1. GaSc3N3As (P3m1): r²SCAN lowest Γ-point phonon frequency excluding acoustic modes (imaginary reported as negative) 39.95 cm⁻¹